Calculated properties

adsorbate-free Cu (111) facet, surface Cu atom (bonded to 9 Cu, and to N of the adsorbate; 0.3 Å above the adsorbate-free surface's top heavy atom; Cu-Cu 2.52 to 2.71 Å, Cu-adsorbate N 2.34 Å) beside intact adsorbed W(NtBu)2(NMe2)2, coverage 0.67 × 10¹⁴ cm⁻² by r2SCAN ΔSCF on r2SCAN+rVV10 geometries (remark: its lab check passed, but had no case like this) -> Cu 2p3/2 binding energy (referenced to the Fermi level, calibrated to one measured line) 932.54 eV, Cu 2p3/2 binding energy shift relative to the substrate peak -0.26 eV, initial-state part of BE(Cu 2p3/2) − BE(substrate Cu 2p3/2) -0.33 eV, final-state contribution to the Cu 2p3/2 core-level shift relative to the substrate peak 0.07 eV